[transition-state theory on RPBE//r²SCAN+rVV10] low-cristobalite SiO2(101) with 4.9 single silanol groups per square nanometre, reaction O-Si(SiCl3)Cl2* + H2O + H2O → O-Si(SiCl3)Cl(OH)* + HCl + H2O (co-reactant's ligand exchange; following O-H* + Si2Cl6 → O-Si(SiCl3)Cl2* + HCl; the grafted Si is bonded to one O of the surface; SiCl3 = trichlorosilyl), slab model with a 1.63 nm² lateral cell (remark: r2SCAN+rVV10 missed its lab check on barriers; the products lie above the transition state): log10 k (s⁻¹) for barrier crossing from the adsorbed state, 100 °C = 1.0, log10 k (s⁻¹) for barrier crossing from the adsorbed state, 200 °C = 3.1, log10 k (s⁻¹) for barrier crossing from the adsorbed state, 300 °C = 4.5, log10 k (s⁻¹) for barrier crossing from the adsorbed state, 400 °C = 5.4
[HSE06 on r²SCAN geometries] non-crystalline In–Ga–Zn oxide with [In]:[Ga]:[Zn] = 2:1:2, O atom (bonded to 3 In and 1 Ga at 1.84 to 2.50 Å), sample 3, generated by quenching, no defect introduced (remark: such values missed their lab check; a learned potential made the glass): NQCC C_Q for ¹⁷O = -4.69 MHz
[HSE06-D3(BJ)//r²SCAN+rVV10] native oxide of tungsten, modeled as amorphous WO3 with 4.1 OH per nm², tricarbonyl(trimethylenemethane)ruthenium adsorbed on a full inhibitor layer of (dimethylamino)trimethylsilane (bound by SiMe3(NMe2) + H* → SiC3H9* + C2H7N; 2.7 per nm²), 1.46 nm² of surface per supercell (remark: not checked against measurements; one patch of a glass that a learned potential made): molecular E_ads, negative for exothermic adsorption = -0.51 eV
[HSE06 band edges on the r²SCAN+rVV10 line-up] short-circuited Ru(0001)/Pca2_1-ZrO2(111)/Ru(0001) heterostructure, abrupt-interface single-domain slab with 6 cation planes, film lattice imposed in plane on hcp Ru, zero of polarization at cubic fluorite (remark: this method missed its lab check): electron Schottky barrier height with polarization pointing away from the interface = 2.04 eV, conduction-band offset from the electrode Fermi level (P toward the interface) = 2.27 eV, hole Schottky barrier height with polarization pointing away from the interface = 3.47 eV, hole injection barrier at the electrode to which the polarization points = 3.25 eV